{"compound": "BaWN₃", "space_group": "P2₁/c, #14", "method": "HSE06+D3", "net moment [μB per atom]": 0.00}